Computed values

Within r²SCAN, the (10-12) surface of YbCuSi (P63/mmc) (ending in CuSi over 2 Yb) is found to have a perpendicular relaxation of the outermost silicon atoms away from the slab's central plane of -0.57 Å and a perpendicular relaxation of the outermost copper atoms away from the slab's central plane of -0.94 Å. K2ReOCl5(011) surface (Pnma, no. 62) (KCl termination above Cl and O) was studied in r²SCAN+rVV10, where its perpendicular relaxation of the outermost chlorine atoms away from the slab's central plane equals 0.05 Å and its perpendicular relaxation of the outermost potassium atoms away from the slab's central plane equals -0.24 Å. chalcopyrite CuAlSe2(102) surface (CuAlSe2 termination above CuAlSe2) was studied in r²SCAN, where its perpendicular relaxation of the outermost copper atoms away from the slab's central plane equals -0.57 Å. The (110) surface of beta-Sn (I41/amd) (ending in Sn over Sn) was studied in r²SCAN, where its perpendicular relaxation of the outermost tin atoms away from the slab's central plane equals -0.01 Å. The (11-20) surface of Cd2TeSe (R3m) (ending in Cd2TeSe over Cd2TeSe) was studied in r²SCAN+rVV10, where its perpendicular relaxation of the outermost tellurium atoms away from the slab's central plane equals 0.44 Å and its perpendicular relaxation of the outermost selenium atoms away from the slab's central plane equals -0.04 Å. PrO(111) surface (Fm-3m, no. 225) (a half-occupied layer of Pr termination above O) was studied in r²SCAN, where its perpendicular relaxation of the outermost praseodymium atoms away from the slab's central plane equals -0.20 Å. ScInS2(10-110) surface (R-3m, no. 166) (S termination above ScIn) was studied in r²SCAN, where its perpendicular relaxation of the outermost sulfur atoms away from the slab's central plane equals -0.10 Å. Within r²SCAN, the (110) surface of Mn2TaAl (Fm-3m) (ending in Mn2TaAl over Mn2TaAl) is found to have a perpendicular relaxation of the outermost manganese atoms away from the slab's central plane of 0.00 Å, a perpendicular relaxation of the outermost tantalum atoms away from the slab's central plane of -0.02 Å and a perpendicular relaxation of the outermost aluminum atoms away from the slab's central plane of -0.06 Å. RuNbO4(100) surface (I41md, no. 109) (O termination above O and Ru2Nb2O4) was studied in r²SCAN, where its perpendicular relaxation of the outermost oxygen atoms away from the slab's central plane equals 0.12 Å. The (001) surface of GdO2 (C2/m) (ending in O over Gd) was studied in r²SCAN, where its perpendicular relaxation of the outermost oxygen atoms away from the slab's central plane equals -0.01 Å. Within r²SCAN, IrSiSe(001) surface (P21/c, no. 14) (Se termination above Si) is found to have a perpendicular relaxation of the outermost selenium atoms away from the slab's central plane of 0.00 Å. Within r²SCAN, alpha-Li3AlH6(11-20) surface (a half-occupied layer of Li termination above 2 H) is found to have a perpendicular relaxation of the outermost lithium atoms away from the slab's central plane of -0.51 Å.